Calculated properties

Q: What does revPBE give for the Fe-Ga compound Fe2Ga in Cmmm?
A: The density of states within about 0.4 eV of the Fermi level is 0.803 states/eV per atom and the largest spin moment on one atom is 1.954 μB.

Q: What does MS2 give for NbTi2MoS8 in P-6m2?
A: The density of states within about 0.4 eV of the Fermi level is 0.352 states/eV per atom.

Q: What does DFT-PBE give for disilicon carbide in Fd-3m?
A: The density of states within about 0.4 eV of the Fermi level is 0.263 states/eV per atom.

Q: What does DFT-PBE give for the tantalum tungsten molybdenum sulfide TaWMo2S8 in Pmm2 (+3.6% [100] uniaxial strain, lateral dimensions fixed)?
A: The density of states within about 0.4 eV of the Fermi level is 0.213 states/eV per atom.

Task: estimate the DFT (LDA) result for the lead germanide Pb5Ge11 in P3m1 (biaxially strained by +2% in the (0001) plane).
Answer: density of states within about 0.4 eV of the Fermi level 0.209 states/eV per atom

Q: What does DFT-PBEsol give for the iridium nickel silicide IrNi7Si8 in Cm (biaxially strained by +1% in the (001) plane)?
A: The density of states within about 0.4 eV of the Fermi level is 0.264 states/eV per atom, the energy relative to the unstrained cell is 2.327 meV/atom and the mean in-plane stress, positive in tension is 3.051 GPa.

Task: estimate the PW91 result for the hafnium tungsten oxide HfWO4 in Pc (uniaxial [001] strain of +1%).
Answer: density of states within about 0.4 eV of the Fermi level 0.345 states/eV per atom

Task: estimate the RPBE result for BaFe4Sb12 in Im-3 (remark: doubtful).
Answer: density of states within about 0.4 eV of the Fermi level 0.509 states/eV per atom and spin polarisation near the Fermi level -73.30 %

Q: What does DFT (LDA) give for ε-AuSn2 (+1.5% (001) biaxial strain, out-of-plane dimension fixed)?
A: The density of states within about 0.4 eV of the Fermi level is 0.412 states/eV per atom.

Q: What does TPSS give for the niobium tungsten silicide NbW3Si8 in Cmmm (remark: doubtful: the k-mesh, or the interpolation on it, may be too coarse)?
A: The density of states within about 0.4 eV of the Fermi level is 0.233 states/eV per atom.

Task: estimate the WC result for the chromium osmium oxide CrOsO6 in P4/mbm.
Answer: density of states within about 0.4 eV of the Fermi level 0.429 states/eV per atom

Q: What does PW91 give for the Mo-Cu compound Mo2Cu in P-3m1?
A: The density of states within about 0.4 eV of the Fermi level is 0.938 states/eV per atom.

Q: What does DFT-PBEsol give for the hafnium zirconium carbide Hf7ZrC8 in C2/m (P = 2.5 GPa)?
A: The density of states within about 0.4 eV of the Fermi level is 0.146 states/eV per atom.

Q: What does PW91 give for the cobalt boride Co4B3 in C2/c (biaxially strained by +3% in the (100) plane)?
A: The density of states within about 0.4 eV of the Fermi level is 0.962 states/eV per atom, the spin polarisation near the Fermi level is -18.97 % and the largest spin moment on one atom is 0.287 μB.

Q: What does DFT-PBEsol give for rhombohedral antimony in R-3m (remark: doubtful: the k-mesh, or the interpolation on it, may be too coarse)?
A: The density of states within about 0.4 eV of the Fermi level is 0.201 states/eV per atom.

Task: estimate the DFT-PBE result for the indium copper oxide InCuO in Cmme.
Answer: density of states within about 0.4 eV of the Fermi level 0.175 states/eV per atom